First-principles data

Formula, Symmetry, Case, Functional, Remark, Result
InGeTaO6, #102, -, r2SCAN meta-GGA, -, shear modulus 106 GPa; E-modulus 276 GPa
Cu2AuTaTe4, P-42m, carriers: holes, "PBEsol, with HSE06's band energies", -, "ρ_acoustic/ρ_total for holes, to the nearest 5% 15 %; hole DOS effective mass from the HSE06 band structure 0.35 m₀"
Sm3IrO7, #19, temperature: 300, r2SCAN meta-GGA, -, "4-phonon to total scattering rate ratio for heat-carrying modes (phonon BTE, r2SCAN, 300 K) 5.7 %; phonon MFP at 50% of cumulative κL at 300 K from the Boltzmann transport equation with r2SCAN 39.9 nm"
Ag2ZnSiO4, #4, -, HSE06 hybrid DFT, -, theoretical minimum direct band gap 2.50 eV
La2SnO2S2, R-3m, -, "Meep, on r2SCAN with the gap of HSE06", -, 193 nm extinction ratio as a wire-grid polarizer 21.2 dB; wire-grid polarizer transmittance at 193 nm 30 %
BiZn4Sb7O16, #1, -, "Meep, on r2SCAN+rVV10 with the gap of HSE06", -, 193 nm extinction ratio as a wire-grid polarizer 40.7 dB; wire-grid polarizer transmittance at 193 nm 29 %
CdAl2SiP4, #121, -, HSE06 hybrid DFT, -, theoretical bandgap energy 2.33 eV
RbK2InSb2, #72, no spin, r2SCAN+rVV10, -, crystal density 3.52 g/cc; cohesive energy 2.36 eV atom⁻¹
BaLaNiNbO6, #11, -, r2SCAN+U, -, V/N 13.2 Å3/atom
InSb3O6, C2, -, "Meep, on r2SCAN+rVV10 with the gap of HSE06", -, 193 nm extinction ratio as a wire-grid polarizer 48.6 dB; wire-grid polarizer transmittance at 193 nm 27 %
KInP, #12, -, r2SCAN+rVV10, -, crystal density 3.58 g/cc; E_hull (compound itself excluded from the hull) -56 meV atom⁻¹; cohesive energy 2.89 eV atom⁻¹
Na2CN2(010) surface, #12, -, r2SCAN meta-GGA, -, ionization energy 4.58 eV
Ta3N, #167, "gap: HSE06, wavelength: 248, period: 100, width: 30, height: 150", an index that was given by hand, with an index that was given by hand, 248 nm extinction ratio as a wire-grid polarizer 45.1 dB; wire-grid polarizer transmittance at 248 nm 40 %; refractive index n of the film at 248 nm 2.90; imaginary refractive index k of the film at 248 nm 1.85
Na4CaPd, Cmcm, -, "r2SCAN, from the optical spectrum", -, plasma frequency ωp of the free electrons 4.19 eV
NbMoN, #129, spin-orbit: if heavy, r2SCAN meta-GGA, -, "r2SCAN resistivity of a square wire of width 8 nm at 300 K, including any spin-orbit correction 24.3 uOhm cm"
InAl2Sb3, Imm2, -, r2SCAN+rVV10, -, crystal density 4.79 g/cc; E_hull (compound itself excluded from the hull) 2 meV atom⁻¹; cohesive energy 3.31 eV atom⁻¹
KAg3Sn4Ge3Si3As12, P1, -, "strained cells' levels (r2SCAN, without spin-orbit coupling)", -, DP constant for holes 0.6 eV
chalcopyrite CuAlSe2(110) surface, -, -, r2SCAN meta-GGA, -, surface energy 0.47 J/m²
IrSbTe(110) surface, #198, -, r2SCAN meta-GGA, -, surface energy 1.36 J/m²
CdGa4As2Se4, #21, -, HSE06 hybrid DFT, -, theoretical minimum direct band gap 1.56 eV
Sn4AsSe3, R-3m, -, GGA-PBEsol, -, shear modulus 25 GPa; E-modulus 65 GPa
BaMg3GeN4, Cm, -, HSE06 hybrid DFT, -, theoretical bandgap energy 2.72 eV
Bi2Ge3Se6, Cm, -, r2SCAN+D4, -, crystal density 6.47 g/cc; E_hull (compound itself excluded from the hull) 35 meV atom⁻¹
tellurobismuthite (Bi2Te3), -, "temperature: 300, bands: hse06, carriers: holes, doping: 19", phonons at Γ and the response to a field (r2SCAN+rVV10), -, AMSET input static dielectric constant ε0 73.5; effective polar phonon frequency in energy units 16 meV